HISS predicts that the O-site F dopant in amorphous InGaZnO (In/Ga/Zn = 1/1/2) (at an O site with original bond lengths of 1.86 and 1.88 Å (Ga–O) and 1.99 Å (Zn–O), E_F at the CBM, relative to ½F2 and ½O2) (remark: a learned potential made the glass; not checked against measurements; one site in one model) has an E_f (q = +1) of -0.38 eV. scalar-relativistic r²SCAN gives an isolated pair of neutral Fe and Hf atoms (lowest electronic state found, the interaction energy over the bare nuclei's repulsion) (remark: not checked against measurements; lacks spin-orbit coupling, which matters here) a V(r)/[Z₁Z₂e²/(4πε₀r)] at a separation of 1.6 Å of -6.28e-07 and a V(r)/[Z₁Z₂e²/(4πε₀r)] at a separation of 1.8 Å of -0.000147. r²SCAN+rVV10//rev-vdW-DF2 predicts that the reaction SiH3N(CH3)2(a) → SiH2N(CH3)2(a) + H(a) on PtSi(011), Si termination, b < a < c axis convention (remark: the same calculation in rev-vdW-DF2 missed its lab check; DFT didn't follow the whole path) has a reaction barrier measured from the adsorbed reactant of 0.34 eV and a transition-state energy referenced to the vapor-phase reactant of -1.29 eV. transition-state theory on rev-vdW-DF2//r²SCAN+rVV10 gives the etch step (*Si)2SiF2 + H2O(g) → (*Si)SiF2(OH) + *SiH (H2O breaking the Si-Si back bond; once the site has reacted with 1 F2) on Si(100)(2×1) with two F atoms per dimer (one on each Si) (1.18 nm² surface cell) (remark: r2SCAN+rVV10 missed its lab check on barriers) a common logarithm of the rate in s⁻¹ per empty site for crossing the barrier from the gas at 1 Torr and 25 °C of -7.7, a common logarithm of the rate in s⁻¹ per empty site for crossing the barrier from the gas at 1 Torr and 250 °C of -3.7, a common logarithm of the rate in s⁻¹ per empty site for crossing the barrier from the gas at 1 Torr and 600 °C of -1.5, a log₁₀ of the surface reaction rate constant k (s⁻¹) from the adsorbed state at 25 °C of -4.7, a log₁₀ of the surface reaction rate constant k (s⁻¹) from the adsorbed state at 250 °C of 2.2 and a log₁₀ of the surface reaction rate constant k (s⁻¹) from the adsorbed state at 600 °C of 5.9. PBE0-D3(BJ) gives the gas-phase reaction Al(NEt2)3 + NH3 → Al(NH2)(NEt2)2 + HNEt2 (remark: not checked against measurements) a heat of reaction at 298 K (ΔH, negative if exothermic) of -5.8 kJ mol⁻¹ and a ΔS of reaction at T = 298 K and p = 1 bar of 55 J/(mol K). r2SCAN meta-GGA gives interstitial Ag (Ag_i) in alpha-aluminum(III) oxide (R-3c) (remark: the spin is unsure; a lower state may be missing; the guest may have taken a host atom's site) a local magnetic moment on the Ag atom in charge state +2, within its PAW sphere of 0.48 Bohr magnetons. ωB97M-V//r²SCAN+rVV10 gives the reaction Cl* + SiHCl3 → H* + SiCl4 on Si0.5Ge0.5(100)-(2×1), with one Cl on each dimer atom (1.22 nm² cell) (remark: r2SCAN+rVV10 missed its lab check on barriers; one random arrangement of the alloy) an E_a from the adsorbed state of 1.94 eV and a TS energy relative to separated reactants of 1.61 eV. RPBE predicts that B2 MgAg (Pm-3m) (remark: not checked against measurements) has a total Fermi surface area, summed over both spins of 32.2 Å⁻², a Fermi velocity averaged over the Fermi surface of 13.3 ×10⁵ m/s and a Fermi-level DOS per atom of 0.299 states/(eV atom). optB88-vdW//rev-vdW-DF2 gives the reaction Si(CH3)(CHCH2)* → SiCHCH2* + CH3* on Cu(111) (remark: not checked against measurements) a reaction energy with each species adsorbed separately of 0.90 eV. r2SCAN meta-GGA gives interstitial Ag (Ag_i) in alpha-quartz silicon(IV) oxide (P3221) (N↑ − N↓ equivalent to 0 μB at q = +1 and 1 μB at q = 0) (remark: one charge is never the lowest (negative U); one vibration describes it poorly; such values missed their lab check) a Huang–Rhys factor S for relaxation in charge state +1 from the geometry of charge state 0 of 150, an effective harmonic phonon energy of the q = +1 potential energy curve in the +1/0 configuration coordinate diagram of 13 meV, an effective harmonic phonon energy of the q = 0 potential energy curve in the +1/0 configuration coordinate diagram of 12 meV and a FWHM at 0 K of the luminescence from hole capture by a centre of charge 0 of 0.56 eV. ωB97M-V/SMD//B3LYP-D4 predicts that the first transition state in the aqueous cleavage of the Si-N bond of Si(NH2)(OH)2-NHSiH3 (a cluster model of silicon nitride) by F⁻ (3 further explicit waters, etchant at 1 mol/L, associative path; at this point: Si-F forms) has a Si–N(leaving group) Wiberg bond index of 0.76, an IAO-derived charge of the silicon center of 1.83 e, a partial charge on the leaving nitrogen from intrinsic atomic orbital analysis of -1.19 e and a Wiberg bond order (WBO) of the forming silicon–fluorine bond of 0.14. r²SCAN+rVV10//rev-vdW-DF2 gives the H-transfer step from adsorbed CCHCHC to the W(110) surface, CCHCHC* → CCHCC* + H* (remark: the same calculation in rev-vdW-DF2 missed its lab check) a reaction barrier measured from the adsorbed reactant of 1.03 eV. transition-state theory on rev-vdW-DF2//r²SCAN+rVV10 gives the reaction Mo(PhEt)2 → Mo(PhEt)* + PhEt (Mo(PhEt)2 = bis(ethylbenzene)molybdenum) on amorphous Si3N4 with 4.3 NH2 and 4.3 NH per nm² (1.16 nm² cell, gas at 10 Pa) (remark: this method missed its lab check on sticking probabilities; a lower path may exist; an upper limit; crowded by its periodic images; from a constrained structure, not a true saddle; its edge-sharing tetrahedra may be unusually reactive; one patch of a glass that a learned potential made; the slab has a lower form; with estimated vibrations) an Arrhenius activation energy of the reaction from the adsorbed state at 250 °C of 1.83 eV and a log10(k/s⁻¹) from the adsorbed state at 250 °C of -6.5. r²SCAN with spin–orbit coupling predicts that Ba3Ga2Al3 (P63/mmc) (r2SCAN structure) has a specific Sharvin conductance, (0001) plane of 0.223 ×10¹⁵ S/m², a specific Sharvin conductance, (10-10) plane of 0.228 ×10¹⁵ S/m², a specific Sharvin conductance, (11-20) plane of 0.229 ×10¹⁵ S/m² and a specific Sharvin conductance, (10-11) plane of 0.237 ×10¹⁵ S/m². r²SCAN on r²SCAN+rVV10 geometries gives a C atom (bonded to 2 O and C) of intact adsorbed acetic acid on bare amorphous InGaZnO4 (coverage 0.86 per nm²) (remark: one small patch, and a learned potential made the glass; at best metastable, as a reacted form is lower; less sure, as electrons probably drifted into a level that the hole pulls down) a final-state Bader charge of C, including the core-hole charge of 0.46 e and an adsorbate Bader electron gain in the core-hole state (overstates charge transfer) of 0.28. rev-vdW-DF2 gives an adatom of Au on free-standing monolayer 1T-SnSe2 (remark: depends on the cell's size; such values missed their lab check) an ε(-/0) − E_v of 0.81 eV, an E_c − ε(-/0) of -0.09 eV and a vacuum-aligned ε(0/-1) of -5.37 eV.